First-principles data

Calculations on a C atom (in C6H18N3Zr; bonded to 3 H and N; C-N 1.45 Å; one of 5 alike) of the adsorbed product of the step Zr(NMe2)4 → Zr(NMe2)3* + NMe2* on clean Ge(100)-p(2×2) surface with asymmetric dimers (coverage 0.78 per nm²) with PBEsol ΔSCF on r2SCAN+rVV10 geometries (remark: its lab check passed, but had no case like this; the product may have lower forms) yield a C 1s core-level binding energy (CLBE, from the surface's pre-adsorption vacuum level, aligned to one measured peak) of 291.07 eV.
With r2SCAN+rVV10 on rescaled r2SCAN geometries, we obtain for B trapped at a vacancy in Nb in Im-3m (B next to 11 Nb) (remark: not checked against measurements) a binding energy of interstitial boron to the vacancy excluding ZPE (positive for attraction) of 1.53 eV and a vacancy trap binding energy for the boron interstitial (attraction positive, r2SCAN ZPVE included) of 1.61 eV.
Calculations on a shorted capacitor of wurtzite Al0.67Sc0.33N (0001) between Mo(110) electrodes (8 cation planes thick, ordered alloy with zigzag chains of the rarer cation, at -2% biaxial strain, bcc Mo strained to fit the film, abrupt single-domain model) with PBEsol on r2SCAN+rVV10 geometries (remark: the same calculation in HSE06 missed its lab check; the electrode is strained by up to 6.3%) yield an n-type SBH (polarization away from the interface) of 0.88 eV, an electron Schottky barrier height with polarization pointing toward the interface of 1.48 eV, an E_F − E_V at the interface that the polarisation points away from of 2.21 eV and a hole injection barrier at the electrode to which the polarization points of 1.61 eV.
With r²SCAN, we obtain for an ordered alloy with B on 1 of 8 N sites in TiN in Fm-3m (neutral Ti8N7B cell of symmetry Fm-3m, in tension along [100], other stresses relaxed) a deformation energy ΔE at 15% strain in tension of 195.1 meV per atom, a deformation energy ΔE at 17.5% strain in tension of 239.5 meV per atom and a deformation energy ΔE at 20% strain in tension of 282.7 meV per atom.
Calculations on CO loss from adsorbed Ir(hfac)(CO)2, Ir(hfac)(CO)2* → Ir(hfac)(CO)* + CO*, on Ir(111) at an Al precoverage of 11.2 nm⁻² (1.61 nm² cell, hfac: hexafluoroacetylacetonate) with RPBE//rev-vdW-DF2 (remark: the surface itself rearranges; the search may have missed a lower arrangement of the layer; it binds differently on the clean surface) yield a change in transition-state energy from the clean surface, with both energies relative to the gas of -2.72 eV.
Calculations on an O atom (bonded to 1 In, 1 Ga and 2 Zn; 3.71 Å from the defect) at interstitial H (charge -1; as H on metal; nearest metals In at 1.9 Å, In at 2.5 Å, In at 2.5 Å, Zn at 2.5 Å and Ga at 2.7 Å) in amorphous indium gallium zinc oxide with an atomic ratio of In:Ga:Zn = 2:1:3 with r²SCAN (remark: such values missed their lab check; a learned potential made the glass; usually not the lowest form at this charge) yield a NQCC C_Q for ¹⁷O of 1.71 MHz and a quadrupolar asymmetry of 0.80.
Calculations on the complex formed by a substitutional Mg impurity at the Ga site and a substitutional O impurity at the P site in cubic gallium monophosphide (charge -2, Cs symmetry) with PBEsol at r2SCAN's lattice yield an average distance between the defect O and its 2 neighbouring Ga atoms in a supercell of 64 lattice sites sampled at a single k-point of 1.911 Å and a Mg-O bond distance at the defect in the 64-site cell with one k-point of 2.004 Å.
With ωB97M-V/SMD//B3LYP-D4, we obtain for the Ge-Ge bond-breaking attack of HF2⁻(aq) on the Ge(OH)2F-GeH3 cluster model of germanium (3 further explicit waters, etchant at 1 mol/L, associative path) (remark: this method missed its lab check) a Gibbs free energy of association of the separated reactants into the reactant complex at 25 °C of 17.2 kJ mol⁻¹, a relative free energy ΔG of the adduct IM1 at 25 °C (separated reactants taken as zero) of 8.4 kJ mol⁻¹, a ΔG‡ of TS2 measured from the separated reactants at 25 °C (Ge–F formation with 2 H transfers) of 62.3 kJ mol⁻¹, a ΔG(IM2) relative to isolated reactants (adduct, T = 25 °C) of 24.4 kJ mol⁻¹, a ΔG of the third saddle point relative to separated reactants, breaking of the Ge-Ge bond, 25 °C of 132.4 kJ mol⁻¹ and a free energy of the third intermediate, with the bond cleaved and a new group attached to the centre, with respect to the isolated reactants at 25 °C of 116.0 kJ mol⁻¹.
Calculations on CH3CH(CH3)CH3 on η2-CuAl(001) with mixed Al/Cu termination (cell axes ordered b < c < a) with r2SCAN+rVV10//rev-vdW-DF2 (remark: the same calculation in rev-vdW-DF2 missed its lab check on binding energies) yield a harmonic Gibbs free energy of adsorption at 10 Pa and 200 °C of 0.68 eV, a harmonic Gibbs free energy of adsorption at 10 Pa and 300 °C of 0.89 eV and a harmonic Gibbs free energy of adsorption at 10 Pa and 400 °C of 1.11 eV.
Calculations on Pt3Ge2 in No. 63 with r²SCAN (remark: the lattice has imaginary phonons at 295 K in one or more functionals) yield an a-axis lattice constant of 3.4877 Å, a lattice parameter b of 12.2239 Å and a cell length c of 7.5959 Å.
Calculations on Ir diffusion via vacancies in hafnium(III) nitride in No. 225 (on N's site, paired with a vacancy of N, rich limits set by the pure elements or spontaneous vacancies, ignoring other compounds) with optB86b-vdW on r2SCAN geometries (remark: the same calculation in r2SCAN missed its lab check; diffusion in real samples may be far faster) yield a Q with thermal equilibrium vacancies (Hf-rich limit) of 3.28 eV and a Q with thermal equilibrium vacancies (N-rich limit) of 4.94 eV.
Calculations on a ferroelectric Pca2_1 Hf0.5Zr0.5O2(111) film sandwiched between Ru(0001) electrodes under short-circuit conditions (6 cation planes thick, ordered alloy, hcp Ru strained to fit the film, abrupt single-domain model, polarization counted from cubic fluorite, with Mo in place of all the outermost cations and 1 O added for each outermost cation at its top interface, at the bottom electrode) with PBEsol with a finer k-mesh on r2SCAN+rVV10 geometries (remark: the same calculation in r2SCAN+rVV10 missed its lab check; rough, as the potential in the film isn't linear; includes any change in the interface's bonding) yield a Φ_n(P away from electrode) − Φ_n(P toward electrode) of -0.10 eV.